Calculated properties

formula & space group & system & functional & remark & result \\
\hline
amorphous SiO$_2$ slab bearing 4.1 OH per square nanometer of surface & - & band of the bend of OH bonded to Si (mixed with the motion of the slab's own bonds; the lower in wavenumber of 2 such; one mode per cell) at the reacting site before the step O-H* + Si(nPr)Cl3 → O-Si(nPr)Cl2* + HCl, 1.5 nm² supercell & PBEsol & such values missed their lab check in r2SCAN+rVV10; one small patch, and a learned potential made the glass; less sure, as it couples to atoms that were held & wave number (harmonic) 812 1/cm \\
β-Si3N4(0001) with 6.0 NH2 and 6.0 NH per nm² & - & band of the antisymmetric N-H stretch of NH2 bonded to Si (one mode per cell) at the reacting site after the step Ru(chd)(CO)3 → Ru(chd)(CO)2* + CO (chd = 1,3-cyclohexadiene), 1.5 nm² cell & rev-vdW-DF2 & such values missed their lab check in r2SCAN+rVV10; the product may have lower forms & wave number (harmonic) 3455 1/cm \\
diamond-cubic Ge & Fd-3m & In on Ge's site next to N on Ge's site, at the measured lattice, charge 0, C3v symmetry, local vibrational mode: the highest of 2, 2-fold degenerate & PBEsol & - & vibrational wavenumber in the harmonic approximation using a cell with 64 sites and a single k point 419 1/cm \\
Ir(111) + 1/4 ML O (fcc hollows, 2×2) & - & band of the Pt-C stretch of CH3 bonded to Pt (2 modes per cell) at the reacting site after the step Pt(MeCp)Me3 → C9H15Pt* + H* (Pt(MeCp)Me3 dissociates at a C-H bond of the ring's methyl), 1.0 nm² supercell & PBEsol & such values missed their lab check in r2SCAN+rVV10; the product may have lower forms & harmonic vibrational frequency (intensity-weighted average) 567 1/cm \\
wurtzite AlN & P63mc & B on Al's site next to C on N's site, charge -1, Cs symmetry, local vibrational mode: the only one, shared by the defect's B and C & r2SCAN & may lie within the host's longitudinal optical band & wave number within the harmonic approximation 928 1/cm; vibrational frequency in the harmonic approximation with the defect's C labelled as ¹³C rather than ¹²C 915 1/cm; harmonic vibrational frequency with the defect's ¹¹B replaced by ¹⁰B 945 1/cm \\
diamond cubic Si & Fd-3m & S on Si's site next to interstitial C, charge +1, Cs symmetry, local vibrational mode: the highest of 2 & HSE06 at r2SCAN's lattice & - & vibrational wavenumber in the harmonic approximation using a cell with 64 sites and a single k point 867 1/cm \\
4H-SiC & - & antisite C on the Si sublattice next to Ga at the Si position (C$_{\mathrm{Si}}$–Ga$_{\mathrm{Si}}$), 4H polytype, charge 0, Cs symmetry, local vibrational mode: the 2nd highest of 3, in a phonon gap & r2SCAN & its lab check passed, but had no case like this & wave number within the harmonic approximation 670 1/cm; vibrational frequency in the harmonic approximation with the defect's C labelled as ¹³C rather than ¹²C 667 1/cm \\
hydroxylated α-Al2O3(0001), with 5.1 terminal OH and 5.1 bridging OH per nm² & - & band of the bend of OH bonded to three Al (mixed with the antisymmetric Al-O stretch of OH bonded to three Al; the lower in wavenumber of 2 such; 7 modes per cell), 1.4 nm² cell & rev-vdW-DF2 & such values missed their lab check in r2SCAN+rVV10 & harmonic vibrational frequency (intensity-weighted average) 661 1/cm \\